DFT results

| Compound | System | Theory | Remark | EA [eV] |
|---|---|---|---|---|
| Ga6 S1 Se2 Te3 | free-standing 2D crystal | DFT (PBE) | doubtful | 4.07 |
| YOCl (yttrium oxychloride) | free-standing 2D crystal, in the BiOCl lattice | RPBE | - | 2.51 |
| Hf1 S2 Se2 Ti1 | free-standing 2D crystal, biaxial strain ε<sub>∥</sub> = -1.6% | revTPSS | - | 5.46 |
| Ge1 Sb2 Se4 | free-standing 2D crystal | DFT-LDA | doubtful | 4.96 |